Calculated properties

crystal  case  theory  remark  change in adsorbate binding energy from the clean surface (positive = weakened, negative = strengthened) [eV]
CH3CH2O adsorbed on Ru(0001) precovered with 2,4-dimethylpentadienyl at 1.3 per nm²  1.59 nm² cell, dmpd: 2,4-dimethylpentadienyl  optB88-vdW//rev-vdW-DF2  the same calculation in rev-vdW-DF2 missed its lab check on clean surfaces; the clean surface's cell may differ in width  0.15
atomic Al on Al-precovered Rh(211) (5.6 Al/nm²)  periodic surface cell of 1.78 square nanometres  optB88-vdW//rev-vdW-DF2  the same calculation in rev-vdW-DF2 missed its lab check on clean surfaces; the clean surface's cell may differ in width  0.73